Calculated properties

GGA-PBEsol gives CaCu2Zn3O6 (P31m, trigonal) a bulk modulus of 130 GPa.
HSE gives ScBiS (P4/nmm, tetragonal) (remark: doubtful: it includes the strain energy of another functional's geometry) an energy of formation of -1.01 eV per atom.
GGA-PBEsol predicts that In3TlAl2Sb6 (Pmm2) has a volume of 33.1 Å³ per atom.
MACE-MPA-0+D3(BJ) (machine-learned potential) gives ZrSnO4 (Pmm2) a volume of 12.8 Å³ per atom.
GGA-PBEsol predicts that FeCoPd6 (P4/mmm) (at 7.5 GPa) has a change in volume of -3.357 %.
rVV10 predicts that half-Heusler MgPtSn has a volume of 22.0 Å³ per atom.
HSE06+D3(BJ) predicts that C3F6 (P-1, triclinic) (pressurized to 4 GPa) has a lowest optical phonon at the zone centre (negative if imaginary) of 55.07 cm⁻¹.
r²SCAN predicts that CrPtNi6 (P4/mmm, tetragonal) has a density of states within about 0.4 eV of the Fermi level of 1.196 states/eV per atom, a spin polarisation near the Fermi level of -37.58 % and a largest spin moment on one atom of 2.799 μB.